{"compound": "In2AlN3", "space_group": "I-4m2", "system": "+1.5% biaxial strain in the (001) plane", "method": "GGA-PBEsol", "calculated band gap [eV]": 0.5}
{"compound": "tetragonal Ti4MoIr3", "space_group": "P4/mmm, No. 123", "method": "SevenNet-l3i5 (machine-learned potential)", "remark": "doubtful: the cell is unstable against strain in DFT", "elastic constant C11 [GPa]": 228.8, "elastic constant C12 [GPa]": 231.5, "elastic constant C13 [GPa]": 212.0, "elastic constant C33 [GPa]": 260.6, "elastic constant C44 [GPa]": 74.80}
{"compound": "tetragonal Ti2Rh2BiAs", "space_group": "P-4m2, No. 115", "method": "HSEsol", "bulk modulus [GPa]": 171}
{"compound": "Li2TlGaTe4", "space_group": "I-4", "method": "HSE", "calculated band gap [eV]": 1.7}
{"compound": "trigonal Na2TiF6", "space_group": "P-31m, No. 162", "lab value": "Na2TiF6 (hexagonal, P321): refractive index 1.412 (at 589 nm, along c)", "method": "r²SCAN", "mean electronic relative permittivity": 2.162, "long-wavelength refractive index (mean over directions)": 1.470, "birefringence (extraordinary less ordinary index)": 0.009}
{"compound": "tetragonal CsRbCa2AsSb", "space_group": "P4mm, No. 99", "method": "r²SCAN+D4", "static dielectric constant": 11}
{"compound": "monoclinic MgMn3OTe3", "space_group": "C2, No. 5", "method": "PBEsol+DMFT", "largest lasting moment of a d shell in the paramagnet [μB]": 4.798, "largest instantaneous moment of a d shell [μB]": 4.820}
{"compound": "L11 PtCu", "space_group": "R-3m, No. 166", "method": "GGA-PBEsol", "formation energy [eV/atom]": -0.2}
{"compound": "Ga4NP2As", "space_group": "Pmm2", "method": "vdW-DF2", "volume [Å³/atom]": 21}
{"compound": "WMoIrCu", "space_group": "Pmmm", "method": "GGA-PBEsol", "volume [Å³/atom]": 14}
{"compound": "trigonal GaB2NAs2", "space_group": "P3m1, No. 156", "system": "pressure: 3 GPa", "method": "r²SCAN", "remark": "without LO-TO splitting", "highest zone-center phonon frequency [cm-1]": 917}
{"compound": "rhombohedral Hg5Se2Te3", "space_group": "R3m, No. 160", "method": "HISS", "volume [Å³/atom]": 32}